Computed values

formula  space group  case  theory  result
Cd2ZrO4 (cadmium zirconium oxide)  Imma, orthorhombic  -  DFT (PBEsol)  hole mass (harmonic mean over directions) 1.462 m_e; shear modulus (Hill average) 37.24 GPa; Young's modulus (Hill average) 102.2 GPa; Poisson's ratio (Hill average) 0.372; longitudinal speed of sound in a polycrystal 5.347 km/s
Mg2Mn2S3Te  Pm  -  HSE06 hybrid DFT  calculated smallest direct gap 2.177 eV; largest spin moment on one atom 4.423 μB
KHI2  P63/mmc, hexagonal  -  DFT (PBEsol)  elastic constant C33 17.95 GPa; elastic constant C44 0.92 GPa; highest zone-centre vibration of the computed cell 1353 cm⁻¹; Poisson's ratio (Hill average) 0.422; longitudinal speed of sound in a polycrystal 1.898 km/s; transverse speed of sound in a polycrystal 0.696 km/s
LiFeF6 (lithium iron fluoride)  P312, trigonal  constrained to the LiRuF6 lattice  DD-PBE0  largest spin moment on one atom 2.875 μB